DFT results

Q: What does r²SCAN give for the (22-1) ScWN3 surface (space group #15)?
A: The surface formation energy is 1.37 J m⁻².

Q: What does r2SCAN+rVV10 give for Y4ZnTe3 (space group #166)?
A: The ΔE_f is -1.24 eV atom⁻¹.

Q: What does HSE06 give for a neutral Se vacancy in wurtz-stannite Cu2CdSiSe4?
A: The vacancy-induced Δμ_tot is 0.00 Bohr magnetons.

Q: What does r2SCAN+U give for braunite (Mn7SiO12)?
A: The D_calc is 4.77 g/cc and the energy relative to competing phases is -27 meV per atom.
Measurements on it find a density of 4.8 g/cm³ (braunite).

Q: What does r²SCAN give for a (010)-oriented surface of Fe2(CH4N2S)2(NO)4(S2O3) (space group #2) (remark: on (010), next to Fe and S)?
A: The H2 dissociated-state energy with the fragments next to each other (r2SCAN meta-GGA) is 1.04 eV.

Q: What does r²SCAN give for LaIr2P (space group #180)?
A: The net spin moment is 0.00 Bohr magnetons per atom.

Task: estimate the r2SCAN+U+rVV10 result for Sr12Mn6O23 (space group #2).
Answer: D_calc 5.40 g/cc and energy relative to competing phases 5 meV per atom

Task: estimate the r2SCAN+rVV10 result for Y2OBr2 (space group #12).
Answer: D_calc 4.63 g/cc, energy relative to competing phases 38 meV per atom, cohesive energy per atom 5.41 eV atom⁻¹ and DOS at the Fermi level 0.15 per eV per atom

Q: What does r2SCAN with spin-orbit coupling give for ZnInAsTe (space group R3m)?
A: The r2SCAN k-linear spin-splitting coefficient at the CBM is 0.47 eV Å, the r2SCAN Rashba fraction of the CBM spin texture is 100 %, the proportion of conduction band edge spin polarization along one axis, r2SCAN meta-GGA is 50 %, the r2SCAN overall share of conduction-band-edge spins along a single axis is 50 % and the r2SCAN VBM valley splitting is 0.000 meV.

Q: What does the study of doping limits (r2SCAN, against HSE06's band edges) give for CaPtO3 (space group Cmcm)?
A: The E_CBM − E_pin for n-type doping is 0.514 eV and the lowest Fermi level attainable by p-type doping, referenced to the VBM is -0.78 eV.

Q: What does r²SCAN give for V3GeC (space group #63)?
A: The ΔE_f is -0.54 eV atom⁻¹.

Q: What does r²SCAN give for Ti4CO (space group Imma)?
A: The shear modulus is 92 GPa and the elastic modulus is 234 GPa.

Task: estimate the the study of doping limits (r2SCAN+rVV10, against HSE06's band edges) result for AgZnGaS3 (space group #8).
Answer: E_CBM − E_pin for n-type doping 0.66 eV and lowest Fermi level attainable by p-type doping, referenced to the VBM 0.09 eV

Q: What does HSEsol give for SrHgS2 (space group #166)?
A: The V/N is 33.1 Å³ per atom.

Q: What does r2SCAN+rVV10 give for CsCl-type TlI?
A: The shear modulus is 11 GPa and the elastic modulus is 28 GPa.

Task: estimate the HSE06 result for Ca3Ga2O6 (space group #139).
Answer: theoretical E_gap 3.29 eV

Q: What does r²SCAN give for Fe3Pd8 (space group #139)?
A: The net spin moment is 1.10 Bohr magnetons per atom.

Q: What does r²SCAN give for the (110) Bi2Ru2O7 surface (space group #227)?
A: The surface formation energy is 0.98 J m⁻².

Task: estimate the r2SCAN+rVV10 result for Sn15TaTe16 (space group #160).
Answer: V/N 31.3 Å³ per atom

Task: estimate the r2SCAN+rVV10 result for PbAc2I2 (space group R-3m).
Answer: D_calc 6.86 g/cc, energy relative to competing phases -15 meV per atom and cohesive energy per atom 4.10 eV atom⁻¹

Task: estimate the HSE06 result for BaCdS2 (space group #62).
Answer: theoretical E_gap 2.78 eV

Q: What does r²SCAN give for the (211) Ta2N surface (space group #136)?
A: The workfunction is 3.72 eV.

Q: What does r2SCAN+rVV10 give for In2TeSe (space group #160)?
A: The D_calc is 5.56 g/cc, the energy relative to competing phases is 19 meV per atom and the cohesive energy per atom is 3.15 eV atom⁻¹.

Q: What does the study of a defect (r2SCAN+rVV10, against HSE06's band edges) give for substitutional Ge on the P site in Mg3P2 (space group #206)?
A: The E_form (mid-gap Fermi level, growth conditions favoring the defect) is 1.45 eV.